First-principles data

Crystal & Symmetry & System & Method & Remark & Heat of formation [eV/atom] & expt. \\
\hline
orthorhombic Cd$_3$Ir$_3$Th$_2$La & Amm2, no. 38 & - & TPSS & doubtful: it includes the strain energy of another functional's geometry & -0.55 & - \\
hexagonal WZrC$_2$ & P$\bar{6}$m2, no. 187 & - & DFT (PBEsol) & - & -0.47 & - \\
Ge3Hf2SiN8 & C2 & - & LAK & doubtful: it includes the strain energy of another functional's geometry & -0.75 & - \\
C40 TaSi$_2$ & - & - & revTPSS & doubtful: it includes the strain energy of another functional's geometry & -0.62 & formation enthalpy -28 kcal/mol (C40) \\
monoclinic In$_4$N$_3$Cl$_3$ & Cm, no. 8 & - & MACE-MPA-0 (machine-learned potential) & doubtful: it relaxed to a cell whose proportions differ from the given one's by over 8% & -0.20 & - \\
β-AlGaO$_3$ & - & - & AM05 & - & -2.46 & - \\
VWS4 & P-6m2 & - & PBE+D3(BJ) & - & -0.98 & - \\
beta-PbO & - & sheet, number of layers: 1 & DFT-LDA & doubtful: it includes the strain energy of another functional's geometry & -1.28 & - \\